DFT results

r2SCAN+rVV10 predicts that dehydroxylated pyrophyllite (Al2Si4O11) [P-1] has a κ_L along a at 300 K (BTE, r2SCAN) of 10.04 W m⁻¹ K⁻¹, a κ_ph(300 K) parallel to b from the Peierls–Boltzmann equation at the r²SCAN level of 10.27 W m⁻¹ K⁻¹, a phonon thermal conductivity along the c axis at 300 K from r2SCAN Boltzmann transport calculations of 1.86 W m⁻¹ K⁻¹, a Λ_50 at 300 K (phonon BTE, r2SCAN) of 8.8 nm, an isotopically pure average lattice thermal conductivity at 300 K (r2SCAN, BTE) of 7.74 W m⁻¹ K⁻¹ and a four-phonon contribution to the total scattering rate of heat-carrying phonons at 300 K (BTE, r2SCAN) of 21.0 %.
r²SCAN predicts that SmTi4N6 [Cmcm] has a heat of formation of -1.79 eV/atom.
Boltzmann equation in r2SCAN gives Mg7SiN6 [Ibam] an off-diagonal share of the lattice thermal conductivity at 300 K from r2SCAN Boltzmann transport of 10.36 %, a r2SCAN Boltzmann-transport lattice thermal conductivity anisotropy (highest/lowest direction) at 300 K of 1.26, a lowest directional κ_L at 300 K (r2SCAN, phonon BTE) of 7.38 W m⁻¹ K⁻¹, an average relative linewidth ⟨Γ/ω⟩ at 300 K from the r2SCAN phonon Boltzmann equation of 1.89 % and an average lattice thermal conductivity at 300 K from the Boltzmann transport equation with r2SCAN of 8.58 W m⁻¹ K⁻¹.
r²SCAN gives Dy3Sc2S7 [C2/m] (remark: 4f moments left out) a magnetic moment of 0.00 μB per atom.
r2SCAN+rVV10, with independent particles predicts that PdTi2Se4 [C2/m] (gap: HSE06) has a thickness needed to block 193 nm light to OD 3 of 67 nm, a film refractive index at 193 nm of 1.57 and an extinction coefficient k of the film at 193 nm of 1.62.
r2SCAN+U predicts that NiTeO3 [R-3] has a cell volume per atom of 15.2 A^3/atom.
r²SCAN predicts that LuVO3 perovskite has a cell volume per atom of 10.9 A^3/atom.
r²SCAN gives VSbO5 [Cc] a shear modulus G of 25 GPa and a modulus of elasticity of 63 GPa.
r²SCAN gives the (210) surface of LiNi2Si [Fm-3m] (no spin) a workfunction of 3.80 eV.
PBEsol gives GdZn2 [Imma] an average phonon-limited current spin polarization of 7 %, a largest phonon-limited transport spin polarisation along any direction of 15 %, an abs(mean current spin polarization), e–ph scattering only of 7 % and a phonon-limited electrical resistivity at 300 K in the lowest-resistivity direction of 52.54 μΩ cm.
HSE06 gives YGaTeO6 [P-31c] (temperature: 300) a κ_ph at 300 K along the most thermally conductive direction, from the BTE at the HSE06 level of 11.61 W m⁻¹ K⁻¹, an average lattice thermal conductivity without isotope scattering at 300 K from the Boltzmann transport equation using HSE06 of 10.74 W m⁻¹ K⁻¹, a fraction of the scattering of heat-carrying phonons arising from four-phonon (4ph) processes in an HSE06 Boltzmann transport calculation at 300 K of 2.7 %, a phonon MFP at 50% of cumulative κ_L at 300 K from the HSE06 Boltzmann transport equation of 51.3 nm, an aa component of the lattice thermal conductivity tensor at 300 K (phonon Boltzmann equation, DFT-HSE06) of 11.61 W m⁻¹ K⁻¹ and a lattice thermal conductivity κ_b at 300 K from HSE06 BTE calculations of 11.61 W m⁻¹ K⁻¹.
r²SCAN predicts that YSc4O [Cmcm] has a London magnetic penetration depth of the defect-free crystal (r2SCAN plus any SOC correction) of 105 nm, a ξ_0 (clean limit, r2SCAN + any SOC correction) of 331 nm, a λ⟨ω²⟩ (r2SCAN, with any SOC correction) of 180 meV² and an ω_log (r2SCAN, with any SOC correction) of 15.7 meV.